We ran GLLB-SC on a sheet of TiPt2S2Se4 in Cm (2 layers) and found that its electron effective mass is 1.00 m_e. Experimentally, NiSi2 (Fm-3m) has a formation enthalpy of -85.8 kJ/mol. When NiSi2 in No. 225 is calculated with DFT-PBE (remark: doubtful: it includes the strain energy of another functional's geometry), the formation enthalpy is -0.34 eV atom⁻¹. We ran DFT-PBEsol on the Pb_{In} defect in ScInAlN3 in No. 156 (-1.5% (0001) epitaxial strain, dopant fraction 1/4) (remark: doubtful: the moment doesn't fit the electron count, so bands are partly filled on this k-mesh) and found that its net spin magnetisation per cell is 0.621 μ_B and its largest local spin magnetic moment μ_spin is 0.131 μ_B. We ran DFT-HSE06 on a (11-20) slab of CdHgS2 (roughly 8 angstroms thick) and found that its EA is 4.19 eV. When the beta-Ga2O3(001) surface (11.4 Å thick layer) is calculated with SevenNet-l3i5 (machine-learned potential), the specific surface energy is 0.97 J m⁻². We ran PET-MAD-S 1.6 (machine-learned potential) on the Li4RhH4(001) surface in No. 87 (4.0 Å thick layer) and found that its specific surface energy is 0.60 J m⁻². When a sheet of AuBr in P42/ncm (3 layers) is calculated with PBE+D3(BJ) (remark: doubtful), the nearest-neighbor distance averaged over all atoms is 2.488 Å and the vertical height h between the lowest and highest atoms is 16.46 Å. We ran HSE06@PBE on SrCaSi in Pnma and found that its computed band-gap energy is 0.84 eV. When the (0001) surface of 4H-Ag in P63/mmc (11.8 Å film) is calculated with SCC-DFTB (tight binding), the electronic DOS in a window of about ±0.2 eV centered on the Fermi energy is 0.352 states/eV per atom. We ran DFT-PBEsol on the (11-20) surface of TaNbC2 in P-6m2 (3.7 Å film) and found that its specific surface energy is 2.38 J m⁻². When the N_{O} defect (next to 1 Si) in sillimanite (Al2SiO5) in No. 62 (1 in every 20 substituted) is calculated with mBJ, the net spin magnetisation per cell is 1 μ_B and the largest local spin magnetic moment μ_spin is 0.603 μ_B. We ran PW91 on the L10 TiGa(110) surface in No. 123 (9.8 Å thick layer) (remark: doubtful: it includes the strain energy of another functional's geometry) and found that its specific surface energy is 1.35 J m⁻². We ran DFT-PBEsol on NbMoN2 in No. 187 and found that its cell volume per atom is 10.1 Å^3/atom. When a sheet of WMoS4 in Cm (1 layer) is calculated with MACE-MPA-0+D3(BJ) (machine-learned potential), the cleavage energy is 0.54 J m⁻². We ran PBE0@PBE on a free-standing 2D crystal of WTe2 in No. 160 (2L) (remark: doubtful) and found that its EA is 3.10 eV. When Mo2WO9 in Cmmm is calculated with DFT-PBE (remark: doubtful: the gap is so narrow that the bands may be crossed or inverted), the computed band-gap energy is 0.02 eV.